DFT results

Q: What does DFT (PBEsol) give for MnBe2 in P63/mmc, no. 194?
A: The formation energy per atom is -0.26 eV per atom.

Q: What does PET-OMat-S (machine-learned potential) give for NbTaP2 in P-6m2, no. 187?
A: The formation energy per atom is -0.96 eV per atom.

Task: estimate the WC result for GaAu3 in Pm-3m, no. 221.
Answer: formation energy per atom -0.07 eV per atom

Task: estimate the DFT (PBE) result for Pb2CoZnO4 in P4/mmm (remark: doubtful: it includes the strain energy of another functional's geometry).
Answer: formation energy per atom -0.84 eV per atom

Task: estimate the PET-MAD-S 1.6 (machine-learned potential) result for Ge3C in P-4m2, no. 115.
Answer: formation energy per atom 0.52 eV per atom

Q: What does DFT (PBE) give for Ga2ZnIr2 in I4/mmm, no. 139?
A: The formation energy per atom is -0.11 eV per atom.

Q: What does DFT (r2SCAN) give for NiCo2Mn3 in P4/mmm, no. 123 (remark: doubtful: it includes the strain energy of another functional's geometry)?
A: The formation energy per atom is -0.22 eV per atom.

Task: estimate the PBE+U result for Mn3TaB4O12 in R32, no. 155.
Answer: formation energy per atom -2.48 eV per atom

Q: What does DFT (PBE) give for ScAu2NiO4 in P-3m1 (remark: not the ground state)?
A: The formation energy per atom is -1.37 eV per atom.

Q: What does DFT (r2SCAN) give for CrSeO6 in Pmma, no. 51 (remark: doubtful: it includes the strain energy of another functional's geometry)?
A: The formation energy per atom is -0.64 eV per atom.

Q: What does DFT (PBEsol) give for Ca2ZrPbO6 in P4/mmm?
A: The formation energy per atom is -2.39 eV per atom.

Q: What does DFT-LDA give for ZrTi2VSi8 in Pmm2?
A: The formation energy per atom is -0.63 eV per atom.